Simulation summary

With PBEsol, we obtain for chromium gallium carbide (Cr2GaC) [R3m, #160] an electronic density of states near the Fermi level (within about 0.2 eV) of 0.715 states/eV per atom, a mean magnitude of the group velocity on the Fermi surface of 2.854 10⁵ m/s, a GH of 139.6 GPa, an isotropic Young's modulus in the Voigt–Reuss–Hill (VRH) scheme of 342.2 GPa, an elastic constant C11 of 387.6 GPa and an elastic constant C12 of 97.75 GPa.
Calculations on titanium monotelluride (TiTe) [P4/nmm, #129] with HISS yield an electronic density of states near the Fermi level (within about 0.2 eV) of 0.338 states/eV per atom and a mean magnitude of the group velocity on the Fermi surface of 3.052 10⁵ m/s.
Calculations on the AgIr2Mg6(10-10) surface [P-3m1, #164] (7.9 Å film) with optB86b-vdW (remark: doubtful) yield an electronic density of states near the Fermi level (within about 0.2 eV) of 0.426 states/eV per atom.
With optB88-vdW, we obtain for the GaZnNb(1 0 0) surface [P4/nmm, #129] (7.3 Å film) an electronic density of states near the Fermi level (within about 0.2 eV) of 0.660 states/eV per atom.
Calculations on the CuTeSe(0 0 1) surface [P213, #198] (9.4 Å film) with LDA yield an electronic density of states near the Fermi level (within about 0.2 eV) of 0.650 states/eV per atom.
Calculations on a (0001)-oriented slab of cobalt (Co) (about 10 Å thick, with Fe for the outermost Co) with HISS yield an electronic density of states near the Fermi level (within about 0.2 eV) of 0.278 states/eV per atom, a spin polarization near the Fermi level of -25.38 % and a largest local magnetic moment (spin contribution) of 3.135 Bohr magnetons.
Calculations on TiZrGe [I4/mmm, #139] with HISS yield an electronic density of states near the Fermi level (within about 0.2 eV) of 0.741 states/eV per atom.
Calculations on Cu2Ni [P-3m1, #164] with PBEsol yield an electronic density of states near the Fermi level (within about 0.2 eV) of 0.591 states/eV per atom and a mean magnitude of the group velocity on the Fermi surface of 4.777 10⁵ m/s.